DFT results

tetragonal CaGa2Al2 [I4/mmm], relaxed using the r2SCAN functional by r²SCAN + spin-orbit coupling -> average Fermi velocity 8.07 ×10⁵ m/s
Re2C [P63/mmc], r2SCAN structure by LAK -> average Fermi velocity 8.75 ×10⁵ m/s
AgSbTe2 [R-3m], r2SCAN structure by DFT (PBEsol) (remark: without dispersion, so weakly bound layers or chains may lie too far apart; the lattice has imaginary phonons at 295 K in one or more functionals) -> average Fermi velocity 6.38 ×10⁵ m/s
gallium-I, after r2SCAN structural relaxation, unit cell with a < c < b by LAK -> average Fermi velocity 12.7 ×10⁵ m/s
D022 Al3Hf [I4/mmm], r2SCAN structure by hybrid DFT (HSE06) -> average Fermi velocity 8.84 ×10⁵ m/s
tetragonal CaPd2P2 [I4/mmm], relaxed using the r2SCAN functional by DFT (r2SCAN) -> average Fermi velocity 6.99 ×10⁵ m/s
A15 Zr3Au [Pm-3n], relaxed using the r2SCAN functional by LAK -> average Fermi velocity 3.87 ×10⁵ m/s
hexagonal lanthanum monoiodide [P63/mmc], relaxed using the r2SCAN functional by DFT (PBEsol) (remark: the structure isn't fully relaxed; without dispersion, so weakly bound layers or chains may lie too far apart) -> average Fermi velocity 4.34 ×10⁵ m/s
cubic Ca3Ir4Si4 [I-43m], relaxed using the r2SCAN functional by DFT (r2SCAN) -> average Fermi velocity 3.26 ×10⁵ m/s
filled skutterudite LaOs4P12 [Im-3], r2SCAN structure by DFT (PBEsol) -> average Fermi velocity 2.52 ×10⁵ m/s
rhombohedral Li3Al2 [R-3m], relaxed using the r2SCAN functional by DFT (r2SCAN) -> average Fermi velocity 9.94 ×10⁵ m/s
Nb3In [Pm-3n], r2SCAN structure by LAK (remark: the lattice has imaginary phonons at 295 K in one or more functionals) -> average Fermi velocity 2.95 ×10⁵ m/s
rhombohedral SrCu4As2 [R-3m], relaxed using the r2SCAN functional by hybrid DFT (HSE06) -> average Fermi velocity 6.00 ×10⁵ m/s
hexagonal Mg3Ir [P63/mmc], relaxed using the r2SCAN functional by DFT (r2SCAN) -> average Fermi velocity 7.58 ×10⁵ m/s
tetragonal Zr2Al [I4/mcm], relaxed using the r2SCAN functional by LAK -> average Fermi velocity 3.90 ×10⁵ m/s
hexagonal Zr5CuSn3 [P63/mcm], relaxed using the r2SCAN functional by DFT (r2SCAN) -> average Fermi velocity 2.86 ×10⁵ m/s